| Compound | Case | Method | Remark | Layer-averaged cation Bader charge (cation layer 13, numbered from the positive face of the polarisation) [e] | Layer-averaged cation Bader charge (cation layer 14, numbered from the positive face of the polarisation) [e] | Layer-averaged cation Bader charge (cation layer 15, numbered from the positive face of the polarisation) [e] | Layer-averaged cation Bader charge (cation layer 16, numbered from the positive face of the polarisation) [e] |
|---|---|---|---|---|---|---|---|
| a free-standing (011) film of 16 cation layers cut from polar orthorhombic (Pca21) Hf0.5Zr0.5O2 | polar axis c, Hf and Zr in alternate planes, bare | r²SCAN+rVV10 | not checked against measurements; it may have no barrier to the lower form; only metastable | 2.67 | 2.67 | 2.65 | 2.61 |